First-principles data

| Crystal | Space group | Case | Functional | Remark | Result |
|---|---|---|---|---|---|
| 1T'-TaTe2 | C2/m | Ti substituting for Ta (site 1 of 2), 1 in 9 | rVV10 | - | DOS within ~0.4 eV of E_F 0.487 states/eV per atom |
| AuCsH3(100) surface | I4/mmm, No. 139 | 9.3 Å thick | HSEsol | - | IP 5.96 eV |
| Al4LaSc5(101) surface | P4/mmm, No. 123 | 13.2 Å thick | rev-vdW-DF2 | - | DOS within ~0.2 eV of E_F 0.909 states/eV per atom |
| AlMo6Ti | C2/m, No. 12 | neutral vacant Mo site (next to 2 Al, 4 Mo and 2 Ti), 24-atom host supercell | MS1 | - | DOS within ~0.4 eV of E_F 0.749 states/eV per atom |
| AgIr3Sc4 | R-3m, No. 166 | - | DFT (LDA) | - | DOS within ~0.2 eV of E_F 0.494 states/eV per atom |
| Ga2NbV2(001) surface | C2/m, No. 12 | 4.8 Å thick | DFT-r2SCAN | - | work function φ 3.24 eV |
| As2Ga4NP | I-42m, No. 121 | - | mBEEF | - | average volume per atom 18.9 A^3/atom |
| Ag2AlTi(110) surface | P4/mmm, No. 123 | 6.3 Å thick | DFT-HSE06 | - | magnetization M 0.39 μB per atom |
| C3Hf8N3S2 | P-3m1, No. 164 | neutral C on the S site, 48-atom host supercell | DFT-HSE06 | - | DOS within ~0.4 eV of E_F 0.214 states/eV per atom |
| Cu2PdSn | Pmn2_1, No. 31 | neutral vacant Sn site, 32-atom cell, μ_i = μ_i(pure element) | DFT-HSE06 | doubtful: it includes the strain energy of another functional's geometry | E_f 1.94 eV |
| ScMn2Al5 | I4/mmm | neutral Sc vacancy, 32-atom cell, from the pure elements | WC | doubtful: it includes the strain energy of another functional's geometry | E_f 2.88 eV |
| Cd4Pt2Y3 | C2/m, No. 12 | - | DFT-r2SCAN | - | mean interatomic distance between platinum and its 9 nearest neighbouring atoms 2.940 angstrom |